Simulation summary

With r2SCAN+D3(BJ)-ATM, we obtain for SnSTe [P2$_{1}$/m] a mean density of states in a window of roughly ±0.2 eV centred on E$_{F}$ of 0.180 states/eV per atom.

With DFT (PBEsol), we obtain for BaCuPbO$_{4}$ (barium copper lead oxide) [I4mm] (biaxial ε$_{∥}$ = +0.75%, (100) plane) a computed energy band gap of 0.00 eV.

With DFT (PBEsol), we obtain for NbSiC$_{2}$ [Pm] (biaxial ε$_{∥}$ = +2.4%, (001) plane) a mean density of states in a window of roughly ±0.4 eV centred on E$_{F}$ of 0.333 states/eV per atom, an energy difference ΔE with respect to the unstrained lattice of 11.54 meV/atom and an avg. in-plane stress (+ = tension) of 6.327 GPa.

Calculations on IrCu$_{6}$Al intermetallic [R$\bar{3}$m] (biaxial ε$_{∥}$ = -2%, (0001) plane) with MACE-MPA-0 (machine-learned potential) yield an atomic volume of 12.3 A^3/atom.

Calculations on GaAlBN3 [P3m1] with PET-OMAD-S (machine-learned potential) yield an enthalpy of formation of -0.84 eV atom⁻¹.

Calculations on Cr$_{2}$PCl [R3m] (at the lattice parameters of Mg$_{2}$PCl) with DFT-LDA (remark: doubtful: it relaxed to a cell whose proportions differ from the given one's by over 8%) yield a net magnetization of 2.00 Bohr magnetons per atom.

Calculations on Cd$_{2}$CrMnF$_{10}$ (cadmium chromium manganese fluoride) [P2$_{1}$/c] with r2SCAN meta-GGA yield a net magnetization of 0.50 Bohr magnetons per atom.

With MACE-MPA-0 (machine-learned potential), we obtain for Sn$_{3}$S$_{2}$Te [I4/mmm] an atomic volume of 27.8 A^3/atom.

Calculations on Mg$_{3}$PAs [Pmm2] (biaxial ε$_{∥}$ = +1.5%, (010) plane) with GW (G₀W₀@PBE) yield a computed smallest valence-to-conduction band gap at the same k-point of 1.996 eV.

Calculations on ordered In$_{0.5}$Ga$_{0.5}$S$_{0.125}$Se$_{0.875}$ [P3m1] with DFT (PBEsol) yield a computed smallest valence-to-conduction band gap at the same k-point of 0.481 eV.

Calculations on YSc$_{2}$AlN$_{4}$ (yttrium scandium aluminum nitride) [I4/mmm] with revPBE yield a computed energy band gap of 0.46 eV.

Calculations on MgZn5Se3Te3 [P3m1] (on the lattice of CdZn5Se3Te3) with DFT (PBEsol) yield a bulk modulus K of 51 GPa.

With PET-OMAD-S (machine-learned potential), we obtain for In7PAs5Sb [R3m] an enthalpy of formation of -0.17 eV atom⁻¹.

With DFT (PBE), we obtain for Li3AuF4 [I4/mmm] (remark: without LO-TO splitting) a highest phonon wavenumber at q = 0 (without LO–TO splitting) of 533 cm⁻¹.

With DFT (PBEsol), we obtain for beta-NaS an effective mass of electrons of 0.47 m₀.

With rev-vdW-DF2, we obtain for TaHfSe$_{4}$ (tantalum hafnium selenide) [P2/m] a mass density of 8.097 g/cm³, a mean nearest-neighbour distance of 2.623 Å, an a-axis length of 6.191 Å, a lattice constant b of 3.586 Å, a c of 6.237 Å and a cell angle beta (conventional cell) of 90.06 degrees.

Calculations on Mg$_{5}$ZnS$_{6}$ (magnesium zinc sulfide) [R3] with SevenNet-l3i5 (machine-learned potential) yield a lowest zone-centre optic mode frequency (negative when imaginary) of 83.04 cm⁻¹.

Calculations on cubic BaSnO3 [Pm-3m] (-1% uniaxial strain along [001]) with r2SCAN meta-GGA yield an effective mass of electrons of 0.20 m₀. Measurements on BaSnO3 (cubic perovskite, Pm-3m) find an electron mass of 0.19 m_e (film, 1.6e+19 carriers per cm³, n-type doped).

With optB86b-vdW, we obtain for ordered Li$_{3}$P$_{0.5}$As$_{0.5}$ [P$\bar{6}$m2] (biaxial ε$_{∥}$ = +3%, (10$\bar{1}$0) plane) a hole eff. mass (directional harmonic avg.) of 0.483 m₀, an energy difference ΔE with respect to the unstrained lattice of 7.076 meV/atom and an avg. in-plane stress (+ = tension) of 2.544 GPa.

Calculations on ordered Si$_{0.5}$Ge$_{0.5}$ [Cm] with Tersoff (force field) yield an atomic volume of 21.3 A^3/atom.

With PBE+rVV10L, we obtain for LuNaSSe [I4$_{1}$md] (+0.5% uniaxial strain parallel to [110]) a hole eff. mass (directional harmonic avg.) of 0.514 m₀.

With DFT-LDA, we obtain for CrFeCl$_{4}$ (chromium iron chloride) [Cm] an atomic volume of 19.1 A^3/atom.

With DFT (PBEsol), we obtain for FeCo$_{2}$Ni$_{3}$ intermetallic [C2/m] (external pressure of 20 GPa) a net magnetization of 1.27 Bohr magnetons per atom.

With MS2, we obtain for Ta$_{2}$VNbO$_{10}$ (tantalum vanadium niobium oxide) [Amm2] (external pressure of 15 GPa) (remark: doubtful) an effective mass of electrons of 1.87 m₀.

With DFT (PBEsol), we obtain for MnFeNi$_{2}$ intermetallic [P4/mmm] (biaxial ε$_{∥}$ = -2%, (001) plane) a net magnetization of 0.00 Bohr magnetons per atom.

With DFT (PBEsol), we obtain for BaHfO$_{2}$S [P4/mmm] (at the lattice parameters of PbHfO$_{2}$S) a computed energy band gap of 2.02 eV.

With DFT-LDA, we obtain for GeSb$_{2}$S$_{4}$ [R3m] an atomic volume of 21.7 A^3/atom.

With rigid-ion Morse (force field), we obtain for BaSc$_{2}$Si$_{2}$O$_{8}$ [P$\bar{3}$c1] (remark: doubtful: it relaxed to a cell whose proportions differ from the given one's by over 8%) a lowest zone-centre optic mode frequency (negative when imaginary) of 42.13 cm⁻¹.

With DFT (PBEsol), we obtain for Ca$_{3}$Ga$_{8}$ intermetallic [Immm] (biaxial ε$_{∥}$ = -1%, (001) plane) a computed energy band gap of 0.00 eV.

Calculations on MoCrS$_{4}$ (molybdenum chromium sulfide) [P$\bar{6}$m2] with SevenNet-0+D3(BJ) (machine-learned potential) yield a C44 of 17.31 GPa.

Calculations on TiO$_{2}$ (titanium oxide) [P4$_{2}$/nmc] with LDA+U (remark: doubtful) yield a hole eff. mass (directional harmonic avg.) of 1.527 m₀. Measurements on TiO2 (anatase, I41/amd) find a hole mass of 0.8 m_e.

Calculations on MoRu3 [P3m1] (+3% uniaxial strain along [0001]) with PET-OMAD-S (machine-learned potential) yield an energy difference ΔE with respect to the unstrained lattice of 15.74 meV/atom and an axial stress under uniaxial loading (tensile positive) of 12.20 GPa.